Calculated properties

Formula	Space group	System	Functional	Remark	Result
Se₂S	P2₁	selenium-site antimony (site 2 of 2), 1 in 24	LDA	-	net spin magnetisation per cell 1 μB; highest spin moment of any atom 0.654 μB
glaserite-type Rb₃LuP₂O₈	-	neutral rubidium vacancy defect (7-fold site), 42-atom cell	r2SCAN-L	-	net spin magnetisation per cell 1 μB; highest spin moment of any atom 0.102 μB
antifluorite Na2Se	Fm-3m	neutral Na vacancy, 24-atom cell	PBEsol	-	net spin magnetisation per cell 1 μB; highest spin moment of any atom 0.085 μB
Na2H4NiSe2O10	P-1	Te substituting for Se, 1 in 4	r2SCAN+rVV10	-	net spin magnetisation per cell 4 μB; highest spin moment of any atom 1.717 μB
KInSbH	R3m	neutral antimony vacancy defect, 52-atom cell	HSE06	doubtful	net spin magnetisation per cell 1 μB
NiAs-type ScTe	P63/mmc	Ti substituting for Sc, 1 in 18	HSE06	-	net spin magnetisation per cell 2.195 μB; highest spin moment of any atom 1.605 μB
ZnIn2Se4	-	Li substituting for Zn in a sheet, 1 in 4	HSE06	doubtful	net spin magnetisation per cell 0.000 μB; highest spin moment of any atom 0.000 μB
Cs₂MnBr₆	Fm-3m	manganese-site indium, 1 in 4	r2SCAN	doubtful: the moment doesn't fit the electron count, so bands are partly filled on this k-mesh	net spin magnetisation per cell 9.688 μB; highest spin moment of any atom 3.257 μB